SiO2(101) (α-cristobalite, 4.9 Si–CH3 nm⁻²), W atom (in F5W; bonded to 5 F, and to C of the surface) of reacted WF6 (split into CH3F5W (with CH3 from the slab, with no bond to the surface) and F (on Si)), surface coverage 0.61 nm⁻²
functional: r2SCAN+rVV10
remark: other products may be lower
shortest bond length W-F: 1.85 Å
longest bond length W-F: 1.86 Å
bond length W-C (to the surface): 2.11 Å
height above the adsorbate-free surface's top heavy atom: 1.6 Å